| compound | symmetry | method | hole mass (harmonic mean over directions) [m_e] |
|---|---|---|---|
| Cu3AgCd2Si2S8 | #5 | PBEsol | 0.483 |